{"compound": "Ca2AuP", "space_group": "P21/m", "system": "temperature: 300", "method": "Boltzmann equation in PET-MAD, on a structure that the potential relaxed and DFT didn't", "relative weight of the Wigner coherence term in κ_lat at 300 K (BTE with an ML interatomic potential) [%]": 7.34, "four-phonon scattering rate normalized to the total rate for heat-carrying phonons at 300 K (BTE with MLP force constants) [%]": 9.3, "phonon MFP at 50% of cumulative κL at 300 K from the Boltzmann transport equation with an MLIP [nm]": 35.5, "lattice contribution to the a-axis thermal conductivity at 300 K (MLFF + BTE) [W/m·K]": 2.27, "lattice thermal conductivity along the b axis at 300 K from the Boltzmann transport equation with a machine-learning potential [W/m·K]": 2.36, "c-axis phonon thermal conductivity κph at T = 300 K (Boltzmann transport equation, MLFF) [W/m·K]": 2.13}
{"compound": "hexagonal NaCaBi", "space_group": "P63/mmc, No. 194", "system": "temperature: 300", "method": "Boltzmann equation in PET-MAD, on a structure that the potential relaxed and DFT didn't", "relative weight of the Wigner coherence term in κ_lat at 300 K (BTE with an ML interatomic potential) [%]": 10.00, "four-phonon scattering rate normalized to the total rate for heat-carrying phonons at 300 K (BTE with MLP force constants) [%]": 9.0, "phonon MFP at 50% of cumulative κL at 300 K from the Boltzmann transport equation with an MLIP [nm]": 8.6, "lattice contribution to the a-axis thermal conductivity at 300 K (MLFF + BTE) [W/m·K]": 0.96, "lattice thermal conductivity along the b axis at 300 K from the Boltzmann transport equation with a machine-learning potential [W/m·K]": 0.96, "c-axis phonon thermal conductivity κph at T = 300 K (Boltzmann transport equation, MLFF) [W/m·K]": 1.56}
{"compound": "BaCaCdSb2", "space_group": "Cmc21", "system": "temperature: 300", "method": "Boltzmann equation in PET-MAD, on a structure that the potential relaxed and DFT didn't", "relative weight of the Wigner coherence term in κ_lat at 300 K (BTE with an ML interatomic potential) [%]": 26.69, "four-phonon scattering rate normalized to the total rate for heat-carrying phonons at 300 K (BTE with MLP force constants) [%]": 4.8, "phonon MFP at 50% of cumulative κL at 300 K from the Boltzmann transport equation with an MLIP [nm]": 4.2, "lattice contribution to the a-axis thermal conductivity at 300 K (MLFF + BTE) [W/m·K]": 0.73, "lattice thermal conductivity along the b axis at 300 K from the Boltzmann transport equation with a machine-learning potential [W/m·K]": 0.34, "c-axis phonon thermal conductivity κph at T = 300 K (Boltzmann transport equation, MLFF) [W/m·K]": 0.48}
{"compound": "cubic TiNiGe", "space_group": "F-43m, No. 216", "system": "temperature: 300", "method": "Boltzmann equation in PET-MAD, on a structure that the potential relaxed and DFT didn't", "relative weight of the Wigner coherence term in κ_lat at 300 K (BTE with an ML interatomic potential) [%]": 0.27, "four-phonon scattering rate normalized to the total rate for heat-carrying phonons at 300 K (BTE with MLP force constants) [%]": 3.8, "phonon MFP at 50% of cumulative κL at 300 K from the Boltzmann transport equation with an MLIP [nm]": 41.3, "lattice contribution to the a-axis thermal conductivity at 300 K (MLFF + BTE) [W/m·K]": 24.73, "lattice thermal conductivity along the b axis at 300 K from the Boltzmann transport equation with a machine-learning potential [W/m·K]": 24.73, "c-axis phonon thermal conductivity κph at T = 300 K (Boltzmann transport equation, MLFF) [W/m·K]": 24.73}
{"compound": "PtS", "space_group": "P42/m", "system": "temperature: 300", "method": "Boltzmann equation in PET-MAD, on a structure that the potential relaxed and DFT didn't", "relative weight of the Wigner coherence term in κ_lat at 300 K (BTE with an ML interatomic potential) [%]": 0.32, "four-phonon scattering rate normalized to the total rate for heat-carrying phonons at 300 K (BTE with MLP force constants) [%]": 12.1, "phonon MFP at 50% of cumulative κL at 300 K from the Boltzmann transport equation with an MLIP [nm]": 160.6, "lattice contribution to the a-axis thermal conductivity at 300 K (MLFF + BTE) [W/m·K]": 36.06, "lattice thermal conductivity along the b axis at 300 K from the Boltzmann transport equation with a machine-learning potential [W/m·K]": 36.06, "c-axis phonon thermal conductivity κph at T = 300 K (Boltzmann transport equation, MLFF) [W/m·K]": 30.94}
{"compound": "orthorhombic CdZnS2", "space_group": "Pna21, No. 33", "system": "temperature: 300", "method": "Boltzmann equation in PET-MAD, on a structure that the potential relaxed and DFT didn't", "relative weight of the Wigner coherence term in κ_lat at 300 K (BTE with an ML interatomic potential) [%]": 1.25, "four-phonon scattering rate normalized to the total rate for heat-carrying phonons at 300 K (BTE with MLP force constants) [%]": 19.7, "phonon MFP at 50% of cumulative κL at 300 K from the Boltzmann transport equation with an MLIP [nm]": 154.7, "lattice contribution to the a-axis thermal conductivity at 300 K (MLFF + BTE) [W/m·K]": 7.49, "lattice thermal conductivity along the b axis at 300 K from the Boltzmann transport equation with a machine-learning potential [W/m·K]": 8.64, "c-axis phonon thermal conductivity κph at T = 300 K (Boltzmann transport equation, MLFF) [W/m·K]": 9.24}
{"compound": "LaCuO2", "space_group": "R-3m", "system": "temperature: 300", "method": "Boltzmann equation in PET-MAD, on a structure that the potential relaxed and DFT didn't", "relative weight of the Wigner coherence term in κ_lat at 300 K (BTE with an ML interatomic potential) [%]": 0.84, "four-phonon scattering rate normalized to the total rate for heat-carrying phonons at 300 K (BTE with MLP force constants) [%]": 19.0, "phonon MFP at 50% of cumulative κL at 300 K from the Boltzmann transport equation with an MLIP [nm]": 168.8, "lattice contribution to the a-axis thermal conductivity at 300 K (MLFF + BTE) [W/m·K]": 14.15, "lattice thermal conductivity along the b axis at 300 K from the Boltzmann transport equation with a machine-learning potential [W/m·K]": 14.15, "c-axis phonon thermal conductivity κph at T = 300 K (Boltzmann transport equation, MLFF) [W/m·K]": 16.04}
{"compound": "tetragonal yttrium arsenate", "space_group": "I41/a, No. 88", "system": "temperature: 300", "method": "Boltzmann equation in PET-MAD, on a structure that the potential relaxed and DFT didn't", "relative weight of the Wigner coherence term in κ_lat at 300 K (BTE with an ML interatomic potential) [%]": 2.39, "four-phonon scattering rate normalized to the total rate for heat-carrying phonons at 300 K (BTE with MLP force constants) [%]": 2.7, "phonon MFP at 50% of cumulative κL at 300 K from the Boltzmann transport equation with an MLIP [nm]": 29.5, "lattice contribution to the a-axis thermal conductivity at 300 K (MLFF + BTE) [W/m·K]": 13.50, "lattice thermal conductivity along the b axis at 300 K from the Boltzmann transport equation with a machine-learning potential [W/m·K]": 13.50, "c-axis phonon thermal conductivity κph at T = 300 K (Boltzmann transport equation, MLFF) [W/m·K]": 8.00}
{"compound": "monoclinic In14O15", "space_group": "Cm, No. 8", "system": "temperature: 300", "method": "Boltzmann equation in PET-MAD, on a structure that the potential relaxed and DFT didn't", "relative weight of the Wigner coherence term in κ_lat at 300 K (BTE with an ML interatomic potential) [%]": 23.54, "four-phonon scattering rate normalized to the total rate for heat-carrying phonons at 300 K (BTE with MLP force constants) [%]": 16.6, "phonon MFP at 50% of cumulative κL at 300 K from the Boltzmann transport equation with an MLIP [nm]": 19.5, "lattice contribution to the a-axis thermal conductivity at 300 K (MLFF + BTE) [W/m·K]": 3.77, "lattice thermal conductivity along the b axis at 300 K from the Boltzmann transport equation with a machine-learning potential [W/m·K]": 1.37, "c-axis phonon thermal conductivity κph at T = 300 K (Boltzmann transport equation, MLFF) [W/m·K]": 4.05}
{"compound": "monoclinic SrHfGeO5", "space_group": "C2/c, No. 15", "system": "temperature: 300", "method": "Boltzmann equation in PET-MAD, on a structure that the potential relaxed and DFT didn't", "relative weight of the Wigner coherence term in κ_lat at 300 K (BTE with an ML interatomic potential) [%]": 14.81, "four-phonon scattering rate normalized to the total rate for heat-carrying phonons at 300 K (BTE with MLP force constants) [%]": 12.3, "phonon MFP at 50% of cumulative κL at 300 K from the Boltzmann transport equation with an MLIP [nm]": 7.4, "lattice contribution to the a-axis thermal conductivity at 300 K (MLFF + BTE) [W/m·K]": 2.59, "lattice thermal conductivity along the b axis at 300 K from the Boltzmann transport equation with a machine-learning potential [W/m·K]": 2.54, "c-axis phonon thermal conductivity κph at T = 300 K (Boltzmann transport equation, MLFF) [W/m·K]": 2.07}
{"compound": "tetragonal Mg2TeS", "space_group": "I-42d, No. 122", "system": "temperature: 300", "method": "Boltzmann equation in PET-MAD, on a structure that the potential relaxed and DFT didn't", "relative weight of the Wigner coherence term in κ_lat at 300 K (BTE with an ML interatomic potential) [%]": 1.24, "four-phonon scattering rate normalized to the total rate for heat-carrying phonons at 300 K (BTE with MLP force constants) [%]": 11.5, "phonon MFP at 50% of cumulative κL at 300 K from the Boltzmann transport equation with an MLIP [nm]": 167.9, "lattice contribution to the a-axis thermal conductivity at 300 K (MLFF + BTE) [W/m·K]": 11.31, "lattice thermal conductivity along the b axis at 300 K from the Boltzmann transport equation with a machine-learning potential [W/m·K]": 11.31, "c-axis phonon thermal conductivity κph at T = 300 K (Boltzmann transport equation, MLFF) [W/m·K]": 10.36}
{"compound": "tetragonal zinc antimonate", "space_group": "P42/mnm, No. 136", "system": "temperature: 300", "method": "Boltzmann equation in PET-MAD, on a structure that the potential relaxed and DFT didn't", "relative weight of the Wigner coherence term in κ_lat at 300 K (BTE with an ML interatomic potential) [%]": 2.06, "four-phonon scattering rate normalized to the total rate for heat-carrying phonons at 300 K (BTE with MLP force constants) [%]": 5.7, "phonon MFP at 50% of cumulative κL at 300 K from the Boltzmann transport equation with an MLIP [nm]": 55.6, "lattice contribution to the a-axis thermal conductivity at 300 K (MLFF + BTE) [W/m·K]": 18.17, "lattice thermal conductivity along the b axis at 300 K from the Boltzmann transport equation with a machine-learning potential [W/m·K]": 18.17, "c-axis phonon thermal conductivity κph at T = 300 K (Boltzmann transport equation, MLFF) [W/m·K]": 18.05}
{"compound": "hexagonal ZnWN2", "space_group": "P63/mmc, No. 194", "system": "temperature: 300", "method": "Boltzmann equation in PET-MAD, on a structure that the potential relaxed and DFT didn't", "relative weight of the Wigner coherence term in κ_lat at 300 K (BTE with an ML interatomic potential) [%]": 0.41, "four-phonon scattering rate normalized to the total rate for heat-carrying phonons at 300 K (BTE with MLP force constants) [%]": 6.0, "phonon MFP at 50% of cumulative κL at 300 K from the Boltzmann transport equation with an MLIP [nm]": 119.1, "lattice contribution to the a-axis thermal conductivity at 300 K (MLFF + BTE) [W/m·K]": 71.38, "lattice thermal conductivity along the b axis at 300 K from the Boltzmann transport equation with a machine-learning potential [W/m·K]": 71.38, "c-axis phonon thermal conductivity κph at T = 300 K (Boltzmann transport equation, MLFF) [W/m·K]": 45.21}
{"compound": "monoclinic CaPtO2", "space_group": "C2/m, No. 12", "system": "temperature: 300", "method": "Boltzmann equation in PET-MAD, on a structure that the potential relaxed and DFT didn't", "relative weight of the Wigner coherence term in κ_lat at 300 K (BTE with an ML interatomic potential) [%]": 0.63, "four-phonon scattering rate normalized to the total rate for heat-carrying phonons at 300 K (BTE with MLP force constants) [%]": 6.5, "phonon MFP at 50% of cumulative κL at 300 K from the Boltzmann transport equation with an MLIP [nm]": 46.0, "lattice contribution to the a-axis thermal conductivity at 300 K (MLFF + BTE) [W/m·K]": 8.71, "lattice thermal conductivity along the b axis at 300 K from the Boltzmann transport equation with a machine-learning potential [W/m·K]": 40.30, "c-axis phonon thermal conductivity κph at T = 300 K (Boltzmann transport equation, MLFF) [W/m·K]": 10.45}
{"compound": "rhombohedral Tl3GeTe3", "space_group": "R-3, No. 148", "system": "temperature: 300", "method": "Boltzmann equation in PET-MAD, on a structure that the potential relaxed and DFT didn't", "relative weight of the Wigner coherence term in κ_lat at 300 K (BTE with an ML interatomic potential) [%]": 22.39, "four-phonon scattering rate normalized to the total rate for heat-carrying phonons at 300 K (BTE with MLP force constants) [%]": 10.8, "phonon MFP at 50% of cumulative κL at 300 K from the Boltzmann transport equation with an MLIP [nm]": 16.5, "lattice contribution to the a-axis thermal conductivity at 300 K (MLFF + BTE) [W/m·K]": 0.36, "lattice thermal conductivity along the b axis at 300 K from the Boltzmann transport equation with a machine-learning potential [W/m·K]": 0.36, "c-axis phonon thermal conductivity κph at T = 300 K (Boltzmann transport equation, MLFF) [W/m·K]": 0.40}
{"compound": "tetragonal YScZnC2", "space_group": "I4mm, No. 107", "system": "temperature: 300", "method": "Boltzmann equation in PET-MAD, on a structure that the potential relaxed and DFT didn't", "relative weight of the Wigner coherence term in κ_lat at 300 K (BTE with an ML interatomic potential) [%]": 1.30, "four-phonon scattering rate normalized to the total rate for heat-carrying phonons at 300 K (BTE with MLP force constants) [%]": 5.7, "phonon MFP at 50% of cumulative κL at 300 K from the Boltzmann transport equation with an MLIP [nm]": 32.9, "lattice contribution to the a-axis thermal conductivity at 300 K (MLFF + BTE) [W/m·K]": 9.16, "lattice thermal conductivity along the b axis at 300 K from the Boltzmann transport equation with a machine-learning potential [W/m·K]": 9.16, "c-axis phonon thermal conductivity κph at T = 300 K (Boltzmann transport equation, MLFF) [W/m·K]": 7.87}
{"compound": "hexagonal KBaSb", "space_group": "P63/mmc, No. 194", "system": "temperature: 300", "method": "Boltzmann equation in PET-MAD, on a structure that the potential relaxed and DFT didn't", "relative weight of the Wigner coherence term in κ_lat at 300 K (BTE with an ML interatomic potential) [%]": 11.11, "four-phonon scattering rate normalized to the total rate for heat-carrying phonons at 300 K (BTE with MLP force constants) [%]": 14.4, "phonon MFP at 50% of cumulative κL at 300 K from the Boltzmann transport equation with an MLIP [nm]": 8.3, "lattice contribution to the a-axis thermal conductivity at 300 K (MLFF + BTE) [W/m·K]": 0.92, "lattice thermal conductivity along the b axis at 300 K from the Boltzmann transport equation with a machine-learning potential [W/m·K]": 0.92, "c-axis phonon thermal conductivity κph at T = 300 K (Boltzmann transport equation, MLFF) [W/m·K]": 1.14}
{"compound": "orthorhombic MgNiMnO4", "space_group": "Imma, No. 74", "system": "temperature: 300", "method": "Boltzmann equation in PET-OMat, on a structure that the potential relaxed and DFT didn't", "relative weight of the Wigner coherence term in κ_lat at 300 K (BTE with an ML interatomic potential) [%]": 3.65, "four-phonon scattering rate normalized to the total rate for heat-carrying phonons at 300 K (BTE with MLP force constants) [%]": 4.5, "phonon MFP at 50% of cumulative κL at 300 K from the Boltzmann transport equation with an MLIP [nm]": 32.6, "lattice contribution to the a-axis thermal conductivity at 300 K (MLFF + BTE) [W/m·K]": 14.52, "lattice thermal conductivity along the b axis at 300 K from the Boltzmann transport equation with a machine-learning potential [W/m·K]": 9.35, "c-axis phonon thermal conductivity κph at T = 300 K (Boltzmann transport equation, MLFF) [W/m·K]": 9.68}
{"compound": "cubic Cd6SnO8", "space_group": "Fm-3m, No. 225", "system": "temperature: 300", "method": "Boltzmann equation in PET-MAD, on a structure that the potential relaxed and DFT didn't", "relative weight of the Wigner coherence term in κ_lat at 300 K (BTE with an ML interatomic potential) [%]": 8.77, "four-phonon scattering rate normalized to the total rate for heat-carrying phonons at 300 K (BTE with MLP force constants) [%]": 4.9, "phonon MFP at 50% of cumulative κL at 300 K from the Boltzmann transport equation with an MLIP [nm]": 44.8, "lattice contribution to the a-axis thermal conductivity at 300 K (MLFF + BTE) [W/m·K]": 5.07, "lattice thermal conductivity along the b axis at 300 K from the Boltzmann transport equation with a machine-learning potential [W/m·K]": 5.07, "c-axis phonon thermal conductivity κph at T = 300 K (Boltzmann transport equation, MLFF) [W/m·K]": 5.07}
{"compound": "orthorhombic Cu2SiO3", "space_group": "Cmc21, No. 36", "system": "temperature: 300", "method": "Boltzmann equation in PET-MAD, on a structure that the potential relaxed and DFT didn't", "relative weight of the Wigner coherence term in κ_lat at 300 K (BTE with an ML interatomic potential) [%]": 9.62, "four-phonon scattering rate normalized to the total rate for heat-carrying phonons at 300 K (BTE with MLP force constants) [%]": 19.0, "phonon MFP at 50% of cumulative κL at 300 K from the Boltzmann transport equation with an MLIP [nm]": 5.7, "lattice contribution to the a-axis thermal conductivity at 300 K (MLFF + BTE) [W/m·K]": 3.80, "lattice thermal conductivity along the b axis at 300 K from the Boltzmann transport equation with a machine-learning potential [W/m·K]": 3.04, "c-axis phonon thermal conductivity κph at T = 300 K (Boltzmann transport equation, MLFF) [W/m·K]": 4.04}
{"compound": "InAlO3", "space_group": "P63/mmc", "system": "temperature: 300", "method": "Boltzmann equation in PET-MAD, on a structure that the potential relaxed and DFT didn't", "relative weight of the Wigner coherence term in κ_lat at 300 K (BTE with an ML interatomic potential) [%]": 1.32, "four-phonon scattering rate normalized to the total rate for heat-carrying phonons at 300 K (BTE with MLP force constants) [%]": 2.9, "phonon MFP at 50% of cumulative κL at 300 K from the Boltzmann transport equation with an MLIP [nm]": 88.1, "lattice contribution to the a-axis thermal conductivity at 300 K (MLFF + BTE) [W/m·K]": 31.59, "lattice thermal conductivity along the b axis at 300 K from the Boltzmann transport equation with a machine-learning potential [W/m·K]": 31.59, "c-axis phonon thermal conductivity κph at T = 300 K (Boltzmann transport equation, MLFF) [W/m·K]": 23.47}
{"compound": "cubic FeIn3O6", "space_group": "Ia-3, No. 206", "system": "temperature: 300, grain: 50", "method": "Boltzmann equation in PET-OMat, on a structure that the potential relaxed and DFT didn't", "relative weight of the Wigner coherence term in κ_lat at 300 K (BTE with an ML interatomic potential) [%]": 10.12, "four-phonon scattering rate normalized to the total rate for heat-carrying phonons at 300 K (BTE with MLP force constants) [%]": 3.0, "phonon MFP at 50% of cumulative κL at 300 K from the Boltzmann transport equation with an MLIP [nm]": 79.2, "lattice contribution to the a-axis thermal conductivity at 300 K (MLFF + BTE) [W/m·K]": 7.73, "lattice thermal conductivity along the b axis at 300 K from the Boltzmann transport equation with a machine-learning potential [W/m·K]": 7.73, "c-axis phonon thermal conductivity κph at T = 300 K (Boltzmann transport equation, MLFF) [W/m·K]": 7.73}
{"compound": "GaAl3Sb4", "space_group": "I-42m", "system": "temperature: 300", "method": "Boltzmann equation in PET-MAD, on a structure that the potential relaxed and DFT didn't", "relative weight of the Wigner coherence term in κ_lat at 300 K (BTE with an ML interatomic potential) [%]": 0.24, "four-phonon scattering rate normalized to the total rate for heat-carrying phonons at 300 K (BTE with MLP force constants) [%]": 20.2, "phonon MFP at 50% of cumulative κL at 300 K from the Boltzmann transport equation with an MLIP [nm]": 854.0, "lattice contribution to the a-axis thermal conductivity at 300 K (MLFF + BTE) [W/m·K]": 33.35, "lattice thermal conductivity along the b axis at 300 K from the Boltzmann transport equation with a machine-learning potential [W/m·K]": 33.35, "c-axis phonon thermal conductivity κph at T = 300 K (Boltzmann transport equation, MLFF) [W/m·K]": 32.89}
{"compound": "Li5CuSb2", "space_group": "P-4m2", "system": "temperature: 300", "method": "Boltzmann equation in PET-MAD, on a structure that the potential relaxed and DFT didn't", "relative weight of the Wigner coherence term in κ_lat at 300 K (BTE with an ML interatomic potential) [%]": 23.26, "four-phonon scattering rate normalized to the total rate for heat-carrying phonons at 300 K (BTE with MLP force constants) [%]": 20.6, "phonon MFP at 50% of cumulative κL at 300 K from the Boltzmann transport equation with an MLIP [nm]": 5.9, "lattice contribution to the a-axis thermal conductivity at 300 K (MLFF + BTE) [W/m·K]": 1.29, "lattice thermal conductivity along the b axis at 300 K from the Boltzmann transport equation with a machine-learning potential [W/m·K]": 1.29, "c-axis phonon thermal conductivity κph at T = 300 K (Boltzmann transport equation, MLFF) [W/m·K]": 1.16}
{"compound": "cubic Ba6PbO8", "space_group": "Fm-3m, No. 225", "system": "temperature: 300", "method": "Boltzmann equation in PET-MAD, on a structure that the potential relaxed and DFT didn't", "relative weight of the Wigner coherence term in κ_lat at 300 K (BTE with an ML interatomic potential) [%]": 25.56, "four-phonon scattering rate normalized to the total rate for heat-carrying phonons at 300 K (BTE with MLP force constants) [%]": 11.0, "phonon MFP at 50% of cumulative κL at 300 K from the Boltzmann transport equation with an MLIP [nm]": 3.8, "lattice contribution to the a-axis thermal conductivity at 300 K (MLFF + BTE) [W/m·K]": 1.51, "lattice thermal conductivity along the b axis at 300 K from the Boltzmann transport equation with a machine-learning potential [W/m·K]": 1.51, "c-axis phonon thermal conductivity κph at T = 300 K (Boltzmann transport equation, MLFF) [W/m·K]": 1.51}
{"compound": "triclinic CuIn7Se10", "space_group": "P1, No. 1", "system": "temperature: 300", "method": "Boltzmann equation in PET-MAD, on a structure that the potential relaxed and DFT didn't", "relative weight of the Wigner coherence term in κ_lat at 300 K (BTE with an ML interatomic potential) [%]": 7.90, "four-phonon scattering rate normalized to the total rate for heat-carrying phonons at 300 K (BTE with MLP force constants) [%]": 14.1, "phonon MFP at 50% of cumulative κL at 300 K from the Boltzmann transport equation with an MLIP [nm]": 62.6, "lattice contribution to the a-axis thermal conductivity at 300 K (MLFF + BTE) [W/m·K]": 1.33, "lattice thermal conductivity along the b axis at 300 K from the Boltzmann transport equation with a machine-learning potential [W/m·K]": 1.02, "c-axis phonon thermal conductivity κph at T = 300 K (Boltzmann transport equation, MLFF) [W/m·K]": 1.18}
{"compound": "Ag3In2V3O12", "space_group": "Ia-3d", "system": "temperature: 300", "method": "Boltzmann equation in PET-MAD, on a structure that the potential relaxed and DFT didn't", "relative weight of the Wigner coherence term in κ_lat at 300 K (BTE with an ML interatomic potential) [%]": 52.24, "four-phonon scattering rate normalized to the total rate for heat-carrying phonons at 300 K (BTE with MLP force constants) [%]": 10.6, "phonon MFP at 50% of cumulative κL at 300 K from the Boltzmann transport equation with an MLIP [nm]": 13.6, "lattice contribution to the a-axis thermal conductivity at 300 K (MLFF + BTE) [W/m·K]": 1.24, "lattice thermal conductivity along the b axis at 300 K from the Boltzmann transport equation with a machine-learning potential [W/m·K]": 1.24, "c-axis phonon thermal conductivity κph at T = 300 K (Boltzmann transport equation, MLFF) [W/m·K]": 1.24}
{"compound": "monoclinic RbAuAl2Te4", "space_group": "C2/c, No. 15", "system": "temperature: 300", "method": "Boltzmann equation in PET-MAD, on a structure that the potential relaxed and DFT didn't", "relative weight of the Wigner coherence term in κ_lat at 300 K (BTE with an ML interatomic potential) [%]": 51.05, "four-phonon scattering rate normalized to the total rate for heat-carrying phonons at 300 K (BTE with MLP force constants) [%]": 13.8, "phonon MFP at 50% of cumulative κL at 300 K from the Boltzmann transport equation with an MLIP [nm]": 10.4, "lattice contribution to the a-axis thermal conductivity at 300 K (MLFF + BTE) [W/m·K]": 0.28, "lattice thermal conductivity along the b axis at 300 K from the Boltzmann transport equation with a machine-learning potential [W/m·K]": 0.20, "c-axis phonon thermal conductivity κph at T = 300 K (Boltzmann transport equation, MLFF) [W/m·K]": 0.23}
{"compound": "monoclinic Lu5Mo2O12", "space_group": "C2/m, No. 12", "system": "temperature: 300", "method": "Boltzmann equation in PET-MAD, on a structure that the potential relaxed and DFT didn't", "relative weight of the Wigner coherence term in κ_lat at 300 K (BTE with an ML interatomic potential) [%]": 7.94, "four-phonon scattering rate normalized to the total rate for heat-carrying phonons at 300 K (BTE with MLP force constants) [%]": 4.3, "phonon MFP at 50% of cumulative κL at 300 K from the Boltzmann transport equation with an MLIP [nm]": 37.9, "lattice contribution to the a-axis thermal conductivity at 300 K (MLFF + BTE) [W/m·K]": 4.78, "lattice thermal conductivity along the b axis at 300 K from the Boltzmann transport equation with a machine-learning potential [W/m·K]": 5.16, "c-axis phonon thermal conductivity κph at T = 300 K (Boltzmann transport equation, MLFF) [W/m·K]": 3.41}
{"compound": "Be2PtS3", "space_group": "P-4m2", "system": "temperature: 300", "method": "Boltzmann equation in PET-MAD, on a structure that the potential relaxed and DFT didn't", "relative weight of the Wigner coherence term in κ_lat at 300 K (BTE with an ML interatomic potential) [%]": 0.31, "four-phonon scattering rate normalized to the total rate for heat-carrying phonons at 300 K (BTE with MLP force constants) [%]": 5.3, "phonon MFP at 50% of cumulative κL at 300 K from the Boltzmann transport equation with an MLIP [nm]": 117.6, "lattice contribution to the a-axis thermal conductivity at 300 K (MLFF + BTE) [W/m·K]": 56.77, "lattice thermal conductivity along the b axis at 300 K from the Boltzmann transport equation with a machine-learning potential [W/m·K]": 56.77, "c-axis phonon thermal conductivity κph at T = 300 K (Boltzmann transport equation, MLFF) [W/m·K]": 13.53}
{"compound": "KNaLiP", "space_group": "R3m", "system": "temperature: 300", "method": "Boltzmann equation in PET-MAD, on a structure that the potential relaxed and DFT didn't", "relative weight of the Wigner coherence term in κ_lat at 300 K (BTE with an ML interatomic potential) [%]": 6.42, "four-phonon scattering rate normalized to the total rate for heat-carrying phonons at 300 K (BTE with MLP force constants) [%]": 27.8, "phonon MFP at 50% of cumulative κL at 300 K from the Boltzmann transport equation with an MLIP [nm]": 15.5, "lattice contribution to the a-axis thermal conductivity at 300 K (MLFF + BTE) [W/m·K]": 2.13, "lattice thermal conductivity along the b axis at 300 K from the Boltzmann transport equation with a machine-learning potential [W/m·K]": 2.13, "c-axis phonon thermal conductivity κph at T = 300 K (Boltzmann transport equation, MLFF) [W/m·K]": 1.11}
{"compound": "rhombohedral CdNiO3", "space_group": "R-3, No. 148", "system": "temperature: 300", "method": "Boltzmann equation in PET-MAD, on a structure that the potential relaxed and DFT didn't", "relative weight of the Wigner coherence term in κ_lat at 300 K (BTE with an ML interatomic potential) [%]": 2.97, "four-phonon scattering rate normalized to the total rate for heat-carrying phonons at 300 K (BTE with MLP force constants) [%]": 7.2, "phonon MFP at 50% of cumulative κL at 300 K from the Boltzmann transport equation with an MLIP [nm]": 43.7, "lattice contribution to the a-axis thermal conductivity at 300 K (MLFF + BTE) [W/m·K]": 8.23, "lattice thermal conductivity along the b axis at 300 K from the Boltzmann transport equation with a machine-learning potential [W/m·K]": 8.23, "c-axis phonon thermal conductivity κph at T = 300 K (Boltzmann transport equation, MLFF) [W/m·K]": 6.63}